We ran DFT-PBEsol on Ta2Nb3CN4 (I4/mmm) and found that its shear modulus (Hill average) is 154.4 GPa, its Young's modulus (Hill average) is 400.8 GPa, its elastic constant C11 is 548.2 GPa, its elastic constant C12 is 349.4 GPa, its elastic constant C13 is 140.7 GPa and its elastic constant C33 is 632.1 GPa. We ran PET-MAD-S 1.6 (machine-learned potential) on orthorhombic SnSi$_{2}$CGe$_{2}$ (Imm2) and found that its shear modulus (Hill average) is 61.10 GPa and its Young's modulus (Hill average) is 150.1 GPa. When rhombohedral rubidium lanthanum chloride RbLaCl$_{4}$ (R$\bar{3}$m) is calculated with PBE+D3(BJ), the shear modulus (Hill average) is 10.13 GPa, the Young's modulus (Hill average) is 26.88 GPa, the elastic constant C11 is 42.35 GPa, the elastic constant C12 is 24.38 GPa and the elastic constant C13 is 18.77 GPa. We ran SevenNet-0 (machine-learned potential) on monoclinic W$_{5}$Ge$_{2}$Si$_{8}$ (C2/m) and found that its shear modulus (Hill average) is 58.48 GPa and its Young's modulus (Hill average) is 159.9 GPa. When Cd6SeS2Te3 (P31m) is calculated with Stillinger-Weber (force field), the shear modulus (Hill average) is 25.58 GPa, the Young's modulus (Hill average) is 65.24 GPa, the highest zone-centre vibration of the computed cell is 340.0 cm⁻¹, the energy of mixing from Cd2STe and Cd2SeTe in the P3m1 structure is -0.590 meV/atom, the Poisson's ratio (Hill average) is 0.275 and the longitudinal speed of sound in a polycrystal is 3.837 km/s. We ran Stillinger-Weber (force field) on rhombohedral Hg$_{5}$SSe$_{2}$Te$_{2}$ (R3m) and found that its shear modulus (Hill average) is 16.47 GPa, its Young's modulus (Hill average) is 44.42 GPa, its elastic constant C11 is 71.07 GPa, its elastic constant C12 is 37.74 GPa, its elastic constant C13 is 36.03 GPa and its elastic constant C33 is 78.27 GPa. When FeTi2P2Cl2 (Cm) is calculated with PET-OMat-S (machine-learned potential), the shear modulus (Hill average) is 21.72 GPa, the Young's modulus (Hill average) is 50.08 GPa, the Poisson's ratio (Hill average) is 0.153, the longitudinal speed of sound in a polycrystal is 3.892 km/s, the transverse speed of sound in a polycrystal is 2.491 km/s and the elastic Debye temperature is 303.9 K. When cubic Na$_{4}$BrCl$_{3}$ (Pm$\bar{3}$m) is calculated with MACE-MPA-0 (machine-learned potential), the shear modulus (Hill average) is 13.47 GPa, the Young's modulus (Hill average) is 33.23 GPa, the energy of mixing from NaCl and NaBr in the Fm-3m structure is 7.628 meV/atom, the Poisson's ratio (Hill average) is 0.233, the longitudinal speed of sound in a polycrystal is 4.055 km/s and the transverse speed of sound in a polycrystal is 2.392 km/s.